Calculations on a neutral O vacancy (3-fold site) in LiFePO4 in Cmcm (28-atom cell) with TM yield a total spin moment ms of the cell of 0.000 μB and a maximum site-projected spin moment of 0.026 μB.
With DFT-r2SCAN, we obtain for Y substituting for Ba in BaLaF5 in C2/c (1 in 6) a total spin moment ms of the cell of 1 μB and a maximum site-projected spin moment of 0.109 μB.
With DFT-PBEsol, we obtain for the point defect Nb(Sn) in SnLa₂SrO₆ in No. 14 (1/4 substitution) (remark: doubtful) a total spin moment ms of the cell of 0.481 μB and a maximum site-projected spin moment of 0.163 μB.
Calculations on the neutral point defect Cr(Sr) in CrSrF₄ in No. 140 (24-site supercell) with LAK yield a total spin moment ms of the cell of 20 μB and a maximum site-projected spin moment of 3.778 μB.
With r2SCAN+rVV10, we obtain for a neutral Al vacancy in Cu2InAlO4 in C2/m (32-atom cell) a total spin moment ms of the cell of 3 μB and a maximum site-projected spin moment of 0.313 μB.
Calculations on the neutral point defect V(Rb) in AuKRbSb in No. 11 (32-site supercell) with MS-PBEl yield a total spin moment ms of the cell of 0.998 μB and a maximum site-projected spin moment of 0.066 μB.
With DFT-PBEsol, we obtain for the point defect Li(Mg) (site 1 of 3) in MoMg₃O₆ in No. 146 (1/21 substitution) a total spin moment ms of the cell of 1 μB and a maximum site-projected spin moment of 0.155 μB.
With DFT-r2SCAN, we obtain for a neutral K vacancy in KInH in R-3m (24-atom cell) (remark: doubtful: the moment doesn't fit the electron count, so bands are partly filled on this k-mesh) a total spin moment ms of the cell of 0.556 μB and a maximum site-projected spin moment of 0.045 μB.
With DFT (LDA), we obtain for Nb substituting for V in VSe in Cmcm (1 in 16) (remark: doubtful) a total spin moment ms of the cell of 0.411 μB and a maximum site-projected spin moment of 2.139 μB.
With DFT-HSE06, we obtain for Ge substituting for P in Al4PAs3 in P-4m2 (1 in 4) (remark: doubtful) a total spin moment ms of the cell of 1 μB.
With SCAN+rVV10, we obtain for the neutral point defect V(Cs) (site 1 of 2) in FeCsF₄ in No. 129 (24-site supercell) (remark: not the ground state) a total spin moment ms of the cell of 19 μB and a maximum site-projected spin moment of 4.122 μB.
With vdW-DF2, we obtain for Ni substituting for Bi in tetragonal zircon BiVO4 in I41/amd (1 in 8) a total spin moment ms of the cell of 3 μB and a maximum site-projected spin moment of 1.796 μB.
Calculations on the point defect N(O) (next to 1 H and 1 S) in kieserite-type H₂CoSO₅ (10% N doping) with DFT-r2SCAN yield a total spin moment ms of the cell of 7 μB and a maximum site-projected spin moment of 2.942 μB.
Calculations on the point defect Ni(Mn) in θ-MnN in No. 139 (1/16 substitution) with HSEsol (remark: doubtful) yield a total spin moment ms of the cell of 2.251 μB.
Calculations on the point defect Te(Se) in Na₂H₄NiSe₂O₁₀ in No. 2 (1/4 substitution) with TM yield a total spin moment ms of the cell of 4 μB and a maximum site-projected spin moment of 1.675 μB.
Calculations on Pd substituting for In in CuAu-ordered CuInS2 in P-4m2 (1 in 8) with DFT-r2SCAN (remark: doubtful: the moment doesn't fit the electron count, so bands are partly filled on this k-mesh) yield a total spin moment ms of the cell of 1.889 μB and a maximum site-projected spin moment of 0.638 μB.
Calculations on Ru substituting for Co in FeCoNiAl in F-43m (1 in 8) with DFT (LDA) (remark: doubtful) yield a total spin moment ms of the cell of 31 μB.
Calculations on the neutral point defect Ca(Mn) in Mn₂CaBaO₅ in No. 123 (36-site supercell) with HSEsol (remark: not the ground state) yield a total spin moment ms of the cell of 27 μB and a maximum site-projected spin moment of 3.468 μB.
With PBEsol+U, we obtain for Co substituting for Pd in RaPdO3 in P63mc (1 in 6) a total spin moment ms of the cell of 5 μB and a maximum site-projected spin moment of 3.127 μB.
Calculations on a substitutional vanadium impurity at the yttrium site in Y₂CaO₄ in No. 63 (1/8 substitution) with SOGGA yield a total spin moment ms of the cell of 1.999 μB and a maximum site-projected spin moment of 1.737 μB.
With DFT-r2SCAN, we obtain for the point defect Ge(Ni) in awaruite (FeNi₃) (1/24 substitution) (remark: doubtful) a total spin moment ms of the cell of 40.99 μB.
With DFT-r2SCAN, we obtain for the point defect In(Pt) in Pt₂CuCa₇O₁₂ in No. 5 (1/4 substitution) a total spin moment ms of the cell of 1 μB and a maximum site-projected spin moment of 0.618 μB.
With TM, we obtain for Bi substituting for Pt in 1T-PtS2 in P-3m1 (1 in 9) a total spin moment ms of the cell of 1.001 μB and a maximum site-projected spin moment of 0.076 μB.
Calculations on the neutral point defect V(Al) (site 2 of 3) in Al₃B₂N₅ in No. 160 (40-site supercell) with DFT-r2SCAN yield a total spin moment ms of the cell of 3 μB and a maximum site-projected spin moment of 0.662 μB.
With mTASK, we obtain for Cl substituting for Se (site 3 of 7) in Ga8TeSe7 in P1 (1 in 14) (remark: doubtful) a total spin moment ms of the cell of 1 μB and a maximum site-projected spin moment of 0.192 μB.
Calculations on the point defect Ge(As) in Al₂InP₂As in No. 186 (1/8 substitution) with r2SCAN+D3(BJ)-ATM (remark: doubtful: the moment doesn't fit the electron count, so bands are partly filled on this k-mesh) yield a total spin moment ms of the cell of 0.556 μB and a maximum site-projected spin moment of 0.121 μB.
Calculations on the point defect Ge(Al) (site 2 of 3) in Al₂S₃ in No. 148 (1/16 substitution) with DFT-r2SCAN yield a total spin moment ms of the cell of 1 μB and a maximum site-projected spin moment of 0.230 μB.
Calculations on ScAg3As2O7N in Cm (far pair) with DFT-HSE06 yield a total spin moment ms of the cell of 2 μB and a maximum site-projected spin moment of 0.652 μB.
Calculations on As substituting for S in ZnGa2S4 in P-42m (1 in 16) with DFT-r2SCAN yield a total spin moment ms of the cell of 1 μB and a maximum site-projected spin moment of 0.408 μB.
Calculations on the point defect Ru(Al) in cubic double perovskite NbAlSr₂O₆ (1/4 substitution) with DFT (LDA) yield a total spin moment ms of the cell of 0.999 μB and a maximum site-projected spin moment of 0.725 μB.
With r2SCAN+D3(BJ)-ATM, we obtain for Se substituting for Cl in Ba2AuO2Cl in R-3m (1 in 7) a total spin moment ms of the cell of 1 μB and a maximum site-projected spin moment of 0.111 μB.
With TM, we obtain for the neutral point defect V(Br) (site 1 of 4) in PBr₅ in No. 57 (48-site supercell) a total spin moment ms of the cell of 1.009 μB and a maximum site-projected spin moment of 0.159 μB.